At the DFT (r2SCAN) level, CuCrHfS4 [P2] shows an average QTAIM atomic volume of Cu of 12.4 Å³, an average QTAIM atomic volume of Cr of 9.7 Å³, an average QTAIM atomic volume of Hf of 12.0 Å³ and an average QTAIM atomic volume of S of 23.9 Å³.
According to DFT (r2SCAN), Y5NiS4 [C2/m] has a L* value of 67, a CIELAB a* of 6, a CIE b* of 14 and a C* value in CIELAB color space of 15.
At the r²SCAN+rVV10 level, C12H14AgF6N6P [C2/c] shows a band gap pressure coefficient of -62.3 meV/GPa, a calculated band gap volume deformation potential of 1.17 eV, a calculated dE_g^dir/d ln V of 1.50 eV and a bulk modulus (K) of 18.7 GPa.
According to DFT (r2SCAN), Ti8V2Co [C2/m] has an electric field gradient (EFG) Vzz at vanadium nuclei of 1.39 ×10²¹ V/m², a ηQ(V) of 0.27, a magnitude of the V quadrupole coupling constant of 1.74 MHz, a max. NQR freq. (V) of 0.370 MHz, an electric field gradient (EFG) Vzz at cobalt nuclei of -1.33 ×10²¹ V/m² and a ηQ(Co) of 0.52.